Within PET-OMAD-S (machine-learned potential), W₂GeSi₃ (Amm2) is found to have a volume of 13.8 Å3/atom.

Within GGA-PBEsol, the (101̄0) face of hexagonal CdSe (18.6 Å thin film) is found to have an ionization potential (IP) of 5.68 eV. Experiment gives CdSe (wurtzite, P63mc) an ionisation energy of 6.5 eV.

Within GGA-PBE, a neutral Pd vacancy (V_{Pd}) in hafnium palladium silicide (HfPdSi) (Pnma) (24-atom host supercell) is found to have a mean radial displacement of the defect's first coordination shell (positive outward) of -0.035 Å and a largest displacement magnitude among host-lattice atoms of 0.096 Å.

Within mBJ, Al₄PAs₂Sb (P4̄2m) is found to have a calculated width of the largest electronic gap close to EF of 1.337 eV and a calculated E_gap (HOMO-LUMO) of 1.337 eV.